Computed values

| compound | space group | system | method | remark | result |
|---|---|---|---|---|---|
| orthorhombic Mg2CoRhSi | Pmc21, #26 | - | r²SCAN | - | average distance from Rh to its 3 nearest neighbors 2.371 Å |
| tetragonal Ti5CN4 | I4/mmm, #139 | neutral vacancy on the Ti sublattice (next to 4 C and 2 N), 50-atom simulation cell | GGA-PBEsol | - | mean density of states in a window of roughly ±0.4 eV centred on EF 0.349 states/eV per atom |
| triclinic VO2(010) surface | P-1, #2 | 15.0 Å thick | r²SCAN | - | mean density of states in a window of roughly ±0.2 eV centred on EF 0.205 states/eV per atom; DOS spin polarization near EF 100 %; maximum atom-resolved spin moment 1.486 Bohr magnetons |
| hexagonal TiPo(10-10) surface | P63/mmc, #194 | 9.7 Å thick | rev-vdW-DF2 | - | vacuum work function 4.08 eV |
| tetragonal Ti2CuSn | P4/mmm, #123 | neutral vacancy on the Sn sublattice, supercell size: 32 atoms, reference: pure elements | MACE-MPA-0 (machine-learned potential) | - | ΔEf 2.90 eV |
| MgCN2 | P63/mmc | B substituting for C, 12.5% B | LDA | doubtful | net spin magnetisation per cell 0.322 Bohr magnetons; maximum atom-resolved spin moment 0.124 Bohr magnetons |
| tetragonal Ti4VGe3 | I4/mcm, #140 | - | PET-OMAD-S (machine-learned potential) | without LO-TO splitting | highest optical phonon frequency at Γ 337 cm⁻¹ |
| orthorhombic ordered Mg0.5Hg0.5Se | Pmn21, #31 | - | mBEEF | - | volume per atom 27.8 Å³/atom |
| Ta4CdC2As | Amm2 | - | PET-MAD-S 1.6 (machine-learned potential) | - | volume per atom 14.9 Å³/atom |
| monoclinic Ti4CO5(100) surface | C2/m, #12 | 18.3 Å thick | HSE | - | calculated bandgap 0.00 eV |
| PdAgSn4 | P4/mmm | Ge substituting for Sn, 1 in 16 | GGA-PBEsol | - | mean density of states in a window of roughly ±0.4 eV centred on EF 0.461 states/eV per atom |
| RuIrCo3 | Imm2 | (010) surface, 5.3 Å film | HSE | - | net spin moment 1.78 μB per atom |
| triclinic ordered TiPtS3Te0.5Se0.5 | P1, #1 | - | HSE06+D3(BJ) | doubtful: it includes the strain energy of another functional's geometry | formation energy per atom -0.93 eV atom⁻¹ |
| TaGa2Al | - | (100)-oriented film, approximately 11 Å in thickness, {110}-oriented in the parent tetragonal frame, tin in place of the outermost aluminum | HSE | - | mean density of states in a window of roughly ±0.2 eV centred on EF 0.308 states/eV per atom |
| trigonal LaYCu2O4(11-20) surface | P-3m1, #164 | 3.7 Å thick | HSE | - | calculated minimum direct band gap 3.746 eV |
| cubic RhCoZnSn(110) surface | F-43m, #216 | 8.6 Å thick | r²SCAN | doubtful | vacuum work function 4.55 eV |